{"compound": "Sr3Ni", "space_group": "P6322", "method": "HSE06 hybrid DFT", "formation energy from the elements [eV/atom]": 0.00}
{"compound": "CoAu2Zn5", "space_group": "I4/mmm", "method": "HSE06 hybrid DFT", "remark": "doubtful: it includes the strain energy of another functional's geometry", "formation energy from the elements [eV/atom]": -0.03}